At the r2SCAN meta-GGA level, an O atom (bonded to 2 In and 1 Ga; to 2 In and 2 Ga without the defect; 2.43 Å from the defect) at interstitial H (charge -1; as H on metal; nearest metals In at 1.7 Å, In at 2.1 Å, In at 2.9 Å, Ga at 3.0 Å and In at 3.6 Å) in In-Ga-O in the amorphous phase (In:Ga at. ratio 3:1) (remark: such values missed their lab check; a learned potential made the glass; usually not the lowest form at this charge; includes a lasting rearrangement of the glass) shows a quadrupole coupling C_Q of ¹⁷O of 4.35 MHz and a field-gradient asymmetry η of 0.57.
At the rev-vdW-DF2 level, the reaction Ir(EtCp)(cod)* → Ir(cyclo[C(CHCH3)CHCHCHCH])(cod)* + H* on Ir(111) precovered with 3.7 CO per nm² (1.61 nm² cell, cod: 1,5-cyclooctadiene) (remark: this method missed its lab check on clean surfaces' barriers; it binds differently on the clean surface) shows an energy of the transition state less that on the clean surface, both relative to the gas of 0.00 eV.
At the HSE06 hybrid DFT level, an O atom (bonded to 1 Si at 1.62 Å and 1 Hf at 1.94 Å with an angle of 178°; 2.1 Å from the defect's centre; 0.5 Å into the amorphous HfSiO4 from the interface) at an O vacancy (charge 0; 0.4 Å into the amorphous HfSiO4 from the interface) in a stack of Si(001)–HfSiO4 interface (remark: one small model of the interface) shows an intrinsic-atomic-orbital (IAO) charge of O (ground state) of -0.81 e.
According to r2SCAN molecular dynamics, one impact of a neutral 50 eV Ar atom on dimerized Si(100) (2×1) with a single Br chemisorbed on every dimer atom (75° off-normal incidence, trajectory 1.18 Å from Br sitting 2.1 Å above the top and 0.66 Å from Br sitting 2.1 Å above the top, 0 K substrate, depths referenced to the uppermost host atom, positive downward, negative above it) (remark: one trajectory, not a mean) has a kinetic energy of the slab (at 25.9 fs) of 0.00 eV, a kinetic energy of the slab (at 30.1 fs) of 0.00 eV, a kinetic energy of the slab (at 63.8 fs) of 0.25 eV, a kinetic energy of the slab (at 79.4 fs) of 1.10 eV, a kinetic energy of the slab (at 94.7 fs) of 3.19 eV and a kinetic energy of the slab (at 129.8 fs) of 1.74 eV.